{"compound": "clean Ru(0001)", "system": "reaction RuO4 → RuO3* + O* at a full inhibitor layer of HCOOH (bound by HCOOH → CHO2* + ½ H2; 7.6 per nm²), 1.57 nm² cell, gas at 10 Pa", "method": "transition-state theory on optB88-vdW//r2SCAN+rVV10", "remark": "not checked against measurements; from a constrained structure, not a true saddle; other bonds change too; the product can fall back, so it assumes a further step that takes 1 s; the top may be a constrained point on the way into the layer; with estimated vibrations", "log10 of the net rate per site in s⁻¹, ignoring competing reactions (150 °C)": -7.1, "log10 of the net rate per site in s⁻¹, ignoring competing reactions (250 °C)": -7.3, "log10 of the net rate per site in s⁻¹, ignoring competing reactions (350 °C)": -8.2}
{"compound": "bare W(110)", "system": "reaction Hf(OtBu)4 → C16H35HfO4* + H* (by C-H scission; Hf(OtBu)4 = tetrakis(tert-butoxo)hafnium) at a full inhibitor layer of ethanol (bound by EtOH → C2H5O* + ½ H2; 6.7 per nm²), less one molecule per cell,, 1.48 nm² cell, gas at 10 Pa", "method": "transition-state theory on optB88-vdW//r2SCAN+rVV10", "remark": "not checked against measurements; an unconfirmed saddle; assumes that the H is carried off; the inhibitors move aside, over an unknown barrier; the reference layer relaxed to a lower form; with estimated vibrations", "log10 of the net rate per site in s⁻¹, ignoring competing reactions (150 °C)": -18.5, "log10 of the net rate per site in s⁻¹, ignoring competing reactions (250 °C)": -16.4, "log10 of the net rate per site in s⁻¹, ignoring competing reactions (350 °C)": -14.9}
{"compound": "amorphous SiO₂ with 4.1 OH/nm²", "system": "reaction Ru(tmm)(CO)3 → Ru(tmm)(CO)2* + CO (Ru(tmm)(CO)3 = tricarbonyl(trimethylenemethane)ruthenium) at a full inhibitor layer of trimethoxy(propyl)silane (bound by Si(nPr)(OMe)3 + H* → SiC5H13O2* + CH4O; 2.8 per nm²), less one molecule per cell,, 1.45 nm² cell, gas at 10 Pa", "method": "transition-state theory on optB88-vdW//r2SCAN+rVV10", "remark": "not checked against measurements; an unconfirmed saddle; one patch of a glass that a learned potential made; the separated products may be too high; the slab has a lower form; with estimated vibrations", "log10 of the net rate per site in s⁻¹, ignoring competing reactions (150 °C)": -11.2, "log10 of the net rate per site in s⁻¹, ignoring competing reactions (250 °C)": -9.4, "log10 of the net rate per site in s⁻¹, ignoring competing reactions (350 °C)": -8.1}
{"compound": "a-Si₃N₄ with an areal density of 4.3 per nm² for NH₂ and 4.3 per nm² for NH", "system": "reaction [C3H4F3S]* + MoCl5 → Cl* + [C3H4F3S]MoCl4 at a full inhibitor layer of CF3C2H4SH (bound by CF3C2H4SH + NH2* → C3H4SF3* + NH3; 3.4 per nm²), 1.16 nm² cell, gas at 10 Pa", "method": "transition-state theory on r2SCAN+rVV10", "remark": "not checked against measurements; an unconfirmed saddle; its edge-sharing tetrahedra may be unusually reactive; one patch of a glass that a learned potential made; the separated products may be too high; the slab has a lower form; with estimated vibrations", "log10 of the net rate per site in s⁻¹, ignoring competing reactions (250 °C)": -9.3, "log10 of the net rate per site in s⁻¹, ignoring competing reactions (400 °C)": -7.7, "log10 of the net rate per site in s⁻¹, ignoring competing reactions (550 °C)": -6.6}
{"compound": "amorphous Al₂O₃ with 7.2 OH/nm²", "system": "reaction Mo(CO)6 → Mo(CO)5* + CO at a full inhibitor layer of 1,3-dimethylimidazol-2-ylidene (bound by IMe → IMe*; 0.9 per nm²), 1.11 nm² cell, gas at 10 Pa", "method": "transition-state theory on ωB97M-V//r2SCAN+rVV10", "remark": "not checked against measurements; one patch of a glass that a learned potential made; the slab has a lower form; with estimated vibrations", "log10 of the net rate per site in s⁻¹, ignoring competing reactions (150 °C)": -3.4, "log10 of the net rate per site in s⁻¹, ignoring competing reactions (250 °C)": -2.7, "log10 of the net rate per site in s⁻¹, ignoring competing reactions (350 °C)": -2.3}